DFT results

A surface Hf atom (bonded to 6 O, and to F of the adsorbate; 3.1 Å below the adsorbate-free surface's top heavy atom) beside intact adsorbed SiF4 on a-HfO₂ (6.7 OH/nm²) (coverage 0.84 per nm²) was studied in r²SCAN ΔSCF on r²SCAN+rVV10 geometries (remark: its lab check passed, but had no case like this; one small patch, and a learned potential made the glass; less sure for a transition metal in a compound), where its ΔBE(Hf 4f7/2) vs. the substrate peak equals 0.72 eV, its Hf 4f7/2 CLS in the initial-state approximation, relative to the substrate peak equals 0.56 eV and its Hf 4f7/2 XPS shift due to final-state effects, measured from the substrate's own peak equals 0.16 eV.